Co₉Nb₂Ta, (0001) film, ~12 Å thick, indexed on the ordered crystal's axes, outermost Co replaced by Al; DFT-PBEsol; average nearest-neighbor distance: 2.459 Å; geometric thickness (center to center of the outermost atoms): 11.13 Å; substituent–host nearest-neighbor distance in the film: 2.612 Å
BaCo₂F₆ (space group P3̄1m), (112̄0) surface, 10.6-Å-thick slab; DFT-HSE06; average nearest-neighbor distance: 2.060 Å; film thickness t from the outermost nuclear positions: 9.808 Å; closest atom–atom distance: 1.902 Å
NbSiY (space group P4/nmm), (100) surface, 7.9-Å-thick slab; DFT-r2SCAN; average nearest-neighbor distance: 2.748 Å; film thickness t from the outermost nuclear positions: 6.045 Å; closest atom–atom distance: 2.639 Å
HgTm (space group Pm3̄m), (110) surface, 7.8-Å-thick slab; DFT-PBEsol; average nearest-neighbor distance: 3.138 Å; film thickness t from the outermost nuclear positions: 5.172 Å; closest atom–atom distance: 3.106 Å
BeSeTe₃Zn₃ (space group Cm), (010) surface, 6.2-Å-thick slab; DFT-HSE06; average nearest-neighbor distance: 2.432 Å; film thickness t from the outermost nuclear positions: 4.725 Å; closest atom–atom distance: 2.152 Å
UCuGa (space group P63/mmc), (10-10) surface, 7.9 Å film; DFT-PBEsol; average nearest-neighbor distance: 2.593 Å; film thickness t from the outermost nuclear positions: 6.600 Å; closest atom–atom distance: 2.512 Å
LiNbWO6 (space group P-421m), (100) surface, 7.0 Å film; DFT-PBEsol; average nearest-neighbor distance: 1.837 Å; film thickness t from the outermost nuclear positions: 6.880 Å; closest atom–atom distance: 1.751 Å
Co₂Ge₂La₂N (space group C2/m), (010) surface, 3.9-Å-thick slab; DFT-r2SCAN; average nearest-neighbor distance: 2.087 Å; film thickness t from the outermost nuclear positions: 2.221 Å; closest atom–atom distance: 1.729 Å
N₃Sc₂Y (space group Cmcm), (100) surface, 5.7-Å-thick slab; DFT-HSE06; average nearest-neighbor distance: 2.053 Å; film thickness t from the outermost nuclear positions: 3.857 Å; closest atom–atom distance: 1.982 Å
Ca5Mg4Al (space group P4/mmm), (101) surface, 7.6 Å film; DFT-r2SCAN; average nearest-neighbor distance: 3.297 Å; film thickness t from the outermost nuclear positions: 7.331 Å; closest atom–atom distance: 3.064 Å
CuOPTh (space group P4/nmm), (100) surface, 5.8-Å-thick slab; DFT-r2SCAN; average nearest-neighbor distance: 2.284 Å; film thickness t from the outermost nuclear positions: 4.291 Å; closest atom–atom distance: 2.207 Å
MoNbTiZn (space group P4mm), (110) surface, 4.6-Å-thick slab; DFT-r2SCAN; average nearest-neighbor distance: 2.565 Å; film thickness t from the outermost nuclear positions: 2.441 Å; closest atom–atom distance: 2.509 Å
D019 Fe₃Ga, (101̄0) surface, 8.8-Å-thick slab; DFT-PBEsol; average nearest-neighbor distance: 2.431 Å; film thickness t from the outermost nuclear positions: 7.396 Å; closest atom–atom distance: 2.339 Å
Cd4HgS5 (space group Imm2), (010) surface, 10.3 Å film; DFT-HSE06; average nearest-neighbor distance: 2.505 Å; film thickness t from the outermost nuclear positions: 8.596 Å; closest atom–atom distance: 2.462 Å
Ta5Mo4Pt (space group P4/mmm), (101) surface, 9.5 Å film; DFT-r2SCAN; average nearest-neighbor distance: 2.650 Å; film thickness t from the outermost nuclear positions: 8.509 Å; closest atom–atom distance: 2.520 Å
NbRu₂Ti (space group P4/mmm), (110) surface, 4.3-Å-thick slab; DFT-r2SCAN; average nearest-neighbor distance: 2.548 Å; film thickness t from the outermost nuclear positions: 2.237 Å; closest atom–atom distance: 2.510 Å